First-principles data

amorphous InGaZnO$_4$ surface at a coverage of 6.9 OH per nm², surface Ga atom (bonded to 4 O, and to O of the adsorbate; 2.3 Å below the adsorbate-free surface's top heavy atom) beside intact adsorbed iPrOH, adsorbed at an areal density of 0.86/nm² by r2SCAN ΔSCF on r2SCAN+rVV10 geometries (remark: its lab check passed, but had no case like this; one small patch, and a learned potential made the glass; the surface is metastable, as it has a lower form; its calibration, in a metal, may not carry over) => Ga 2p3/2 core ionization energy (relative to the vacuum level of the surface with no adsorbate, calibrated using one experimental peak) 1122.25 eV
pristine GaN (10$\bar{1}$0) facet, surface Ga atom (bonded to 3 N; 0.3 Å below the surface's top heavy atom; one of 6 alike) by PBEsol ΔSCF on r2SCAN+rVV10 geometries (remark: its lab check passed, but had no case like this; its calibration, in a metal, may not carry over) => gallium 2p3/2 ionisation energy referred to the vacuum level and calibrated against one measured line 1122.11 eV